First-principles data

Crystal & Symmetry & Theory & Result \\
\hline
Y2Cu2Zn & Immm & r²SCAN & second-order elastic constant C11 113 GPa; second-order elastic constant C12 69.1 GPa; second-order elastic constant C13 69.6 GPa; second-order elastic constant C22 91.6 GPa; second-order elastic constant C23 65.0 GPa; second-order elastic constant C33 104 GPa \\
Y3Pd4Si4 & Immm & r²SCAN & worst-axis resistivity scaling figure of merit ρ_0 × λ 20.8 ×10⁻¹⁶ Ω m² \\
ZrP2S7 & Fddd & r2SCAN+rVV10 & second-order elastic constant C44 18.6 GPa; second-order elastic constant C55 12.7 GPa; second-order elastic constant C66 11.7 GPa \\
Au7Ga5 & P-1 & r²SCAN & Im ε_inter at ħω = 3 eV 12; Im ε_inter at ħω = 5 eV 5.2 \\